Computed values

Within r2SCAN on r2SCAN+rVV10 geometries, a free-standing (-111) film of 6 cation layers cut from monoclinic (P21/c) ZrO2 (with 2 H2O taken up on each face, doped with 2 Gd for Zr and 1 O vacancy per 44 Å² cell, dopants in the middle layers) (remark: not checked against measurements; sensitive to the arrangement of H) is found to have a magnitude of the change on doping in the vacuum-level step of 0.47 eV.
a free-standing (101) film of 6 cation layers cut from tetragonal (P42/nmc) ZrO2 (indexed on a 3.6 × 3.6 × 5.2 Å cell, with 2 H2O taken up on each face, doped with 1 Al for Zr and 1 interstitial H per 45 Å² cell, dopants in the middle layers) was studied in LDA on r2SCAN+rVV10 geometries (remark: not checked against measurements; the doped film is only metastable; sensitive to the arrangement of H), where its magnitude of the change on doping in the vacuum-level step equals 0.11 eV.